Formula; Space group; Case; Method; Result
austenitic Ni₂MnGa; -; -; r2SCAN; cell volume per atom 12.0 A^3/atom
LaPd₆Sn₄; P6̄m2, no. 187; -; PBEsol; incompressibility 132 GPa
CdGe₁₅Si₁₆S₄₈; P1, no. 1; -; r2SCAN+D4; magnetization M 0.00 μ_B/atom
Ti₄MoTe₄; I4/m, no. 87; (110)-oriented surface; r2SCAN; vacuum work function 3.83 eV